First-principles data

With DFT (PBE), we obtain for Ir₂ZnSi₂(0001) surface (P-3m1) (film thickness 11.0 Å) a nearest-neighbor distance averaged over all atoms of 2.433 Å, a film thickness measured between the outermost atomic centers of 8.989 Å and a smallest interatomic separation of 2.398 Å. Calculations on ZrO₂(1 0 0) surface (Pca2₁) (film thickness 10.6 Å) with DFT (PBE) yield a nearest-neighbor distance averaged over all atoms of 2.024 Å, a film thickness measured between the outermost atomic centers of 10.27 Å and a smallest interatomic separation of 1.984 Å. Calculations on YCo₂Ge₂(1 0 0) surface (I4/mmm) (film thickness 3.9 Å) with DFT (PBEsol) yield a nearest-neighbor distance averaged over all atoms of 2.388 Å, a film thickness measured between the outermost atomic centers of 2.776 Å and a smallest interatomic separation of 2.328 Å. Calculations on Li₂TaSbO₆(11-20) surface (R-3) (film thickness 7.8 Å) with DFT (PBE) yield a nearest-neighbor distance averaged over all atoms of 1.929 Å, a film thickness measured between the outermost atomic centers of 7.479 Å and a smallest interatomic separation of 1.813 Å.